Simulation summary

Formula	System	Theory	Remark	d$_{min}$(Ru–Al) [Å]	Longest Ru–Al bond length [Å]	Shortest Ru-Ru bond distance [Å]	Length of the longest ruthenium–ruthenium bond [Å]	Surface–adsorbate Ru–Hf bond length [Å]	Surface–adsorbate Ru–I bond length [Å]
pristine RuAl(110)	surface Ru atom (bonded to 6 Al and 4 Ru, and to Hf and I of the adsorbate; 0.1 Å above the adsorbate-free surface's top heavy atom; one of 2 alike) beside intact adsorbed HfI4, at a coverage of 1.00/nm²	r²SCAN+rVV10	partly dissociated, with a bond stretched by over 18%	2.57	2.68	2.74	3.14	2.52	2.86